First-principles data

rev-vdW-DF2 gives the surface dissociation step Hf(NH2)Cl2* + * → Hf(NH)Cl2* + H* on Hf/N-terminated HfN(100) (remark: the barrier may be too low, as DFT didn't follow the whole path) a length of the breaking N-H bond in the transition state of 1.33 Å, a rigid-slab imaginary frequency at the first-order saddle point, given as a positive number of 1289 cm⁻¹, a net QTAIM charge on the adsorbate in the transition state of -0.80 e and a ZPE difference between transition state and initial state of -0.17 eV.
rev-vdW-DF2 gives the reaction N2H4* → NH2NH* + H* on Rh(211) precovered with 1.7 (MeCp) per nm² (1.78 nm² cell) (remark: the layer has a lower arrangement that the search missed) a length of the breaking N-H bond in the transition state of 1.58 Å, a rigid-slab imaginary frequency at the first-order saddle point, given as a positive number of 920 cm⁻¹, a net QTAIM charge on the adsorbate in the transition state of -0.06 e and a ZPE difference between transition state and initial state of -0.25 eV.